Crystal  Symmetry  Case  Theory  Bond length d of the most stretched Ge–Ge pair at a tensile strain of 15% [angstrom]  Bond length d of the most stretched Ge–Ge pair at a tensile strain of 18% [angstrom]  Bond length d of the most stretched Ge–Ge pair at a tensile strain of 21% [angstrom]  Bond length d of the most stretched Ge–Ge pair at a tensile strain of 24% [angstrom]  Bond length d of the most stretched Ge–Ge pair at a tensile strain of 27% [angstrom]  Bond length d of the most stretched Ge–Ge pair at a tensile strain of 30% [angstrom]
Ge  Fd$\bar{3}$m, cubic  under uniaxial strain perpendicular to (110), in-plane lattice parameters fixed  r²SCAN  2.671  2.719  2.769  2.825  2.878  2.937